Computed values

crystal  space group  case  method  remark  result
hydroxylated monoclinic HfO2(-111) with terminal and bridging OH densities of 2.3 and 2.3 nm⁻² respectively  -  band of the Hf-Cl stretch of Cl bonded to Hf (one mode per cell) at the reacting site after the step O-H* + O-HfCl3* → (O)2HfCl2* + HCl (earlier: HfCl4 binds at O-H and loses Cl as HCl), 1.3 nm² surface cell  DFT (PBEsol)  such values missed their lab check in r2SCAN+rVV10; the product may have lower forms  ν̃_harm 370 cm-1
pristine Mo(110) slab  -  band of the in-plane vibration of H bonded to three Mo (mixed with the up-and-down vibration of H bonded to three Mo; the higher in wavenumber of 2 such; one mode per cell) at the reacting site before the step F* + H* → HF (earlier: HF dissociates at a bond to H), 1.1 nm² surface cell  r²SCAN+rVV10  such values missed their lab check in r2SCAN+rVV10  ν̃_harm 857 cm-1; harmonic band position after H → D exchange 607 cm-1
Si(001)-2×1 with all other surface sites capped by H  -  band of the antisymmetric stretch of H bonded to B and Si (mixed with the symmetric stretch of H bonded to B and Si; one mode per cell) at the reacting site after the step B2H6(g) → BH3* + BH3(g) (at the two atoms of one dimer (bare Si and bare Si)), 2.4 nm² surface cell  DFT (PBEsol)  the product may have lower forms  ν̃_harm 1407 cm-1
alpha-quartz SiO2  P3221  B on Si's site next to N on O's site, charge +1, C1 symmetry, local vibrational mode: the highest of 3  PBEsol at r²SCAN's lattice  its lab check passed, but had no case like this  ν_harm 1484 cm-1
β-Si3N4(0001) with NH2 and NH coverages of 6.0 and 6.0 nm⁻²  -  band of the bend of NH bonded to Mo and N (mixed with the rock of NH2 bonded to N; the higher in wavenumber of 2 such; one mode per cell) at the reacting site after the step N-MoF5* + N2H4 → N-MoF4(NHNH2)* + HF (earlier: MoF6 binds at N-H and loses F as HF; one surface proton had also moved), 1.5 nm² surface cell  DFT (PBEsol)  such values missed their lab check in r2SCAN+rVV10; the product may have lower forms  ν̃_harm 1416 cm-1
clean Si0.25Ge0.75(001)-2×1  -  band of the Ge-H stretch of GeH3 bonded to Si (one mode per cell) at the reacting site after the step GeH4(g) → GeH3* + H* (at the two atoms of one dimer (bare Si and bare Si)), 2.5 nm² surface cell  r²SCAN+rVV10  the product may have lower forms  ν̃_harm 2133 cm-1; anharmonic frequency (Morse estimate) 2055 cm-1; harmonic band position after H → D exchange 1520 cm-1
gaseous Sb(SH)⁻  -  doublet, anion of: (sulfanyl)antimony  ωB97X-D3(BJ)  -  ω_harm (mode 1 of 3, numbered by increasing wavenumber) 322 cm-1; ω_harm (mode 2 of 3, numbered by increasing wavenumber) 678 cm-1; ω_harm (mode 3 of 3, numbered by increasing wavenumber) 2711 cm-1
alpha-alumina  No. 167  H in an interstitial position paired with Zr incorporated on the Al sublattice (H_i–Zr_Al), charge 0, C3 symmetry, local vibrational mode: the highest of 2, mainly a stretch of Zr-H  RPBE at r²SCAN's lattice  -  ν_harm 2283 cm-1
wurtzite aluminum nitride  No. 186  H in an interstitial position paired with O incorporated on the N sublattice (H_i–O_N), charge 0, Cs symmetry, local vibrational mode: the highest of 3  RPBE at r²SCAN's lattice  -  ν_harm 1891 cm-1
gaseous WO2F  -  name: fluorodioxotungsten  ωB97X-D3(BJ)  -  ω_harm (mode 1 of 6, numbered by increasing wavenumber) 114 cm-1; ω_harm (mode 2 of 6, numbered by increasing wavenumber) 210 cm-1; ω_harm (mode 3 of 6, numbered by increasing wavenumber) 337 cm-1; ω_harm (mode 4 of 6, numbered by increasing wavenumber) 689 cm-1; ω_harm (mode 5 of 6, numbered by increasing wavenumber) 1024 cm-1; ω_harm (mode 6 of 6, numbered by increasing wavenumber) 1081 cm-1
4H-SiC  P63mc  Ga on Si's site next to interstitial H, 4H polytype, charge 0, C1 symmetry, local vibrational mode: the 2nd highest of 3, a bend or wag of H across its bond to C  HSE06 at r²SCAN's lattice  -  ν_harm 1332 cm-1
hydroxylated bixbyite In2O3(111) surface with 3.4 bridging OH/nm²  -  loss peak (mostly the O-H stretch of OH bonded to two In) in the infrared difference spectrum (after less before, reacting groups only, field normal to the surface, 20 cm-1 line width) of the step O-H* + SiMe3(NMe2) → O-SiMe3* + HNMe2, 1.8 nm² surface cell  r²SCAN+rVV10  such values missed their lab check in r2SCAN+rVV10; noisy force constants; the product may have lower forms  ν̃_harm 3801 cm-1